Calculated properties

* Pt-Rh compound PtRh<sub>3</sub> (Cmmm, #65): HSE06 density of electronic states g(E) within roughly 0.2 eV on either side of the Fermi level 0.912 states/eV per atom, mean Fermi speed 6.172 10⁵ m/s
* Mg3Ir2RhIn3 (P-62m): MS-PBEl density of electronic states g(E) within roughly 0.2 eV on either side of the Fermi level 0.458 states/eV per atom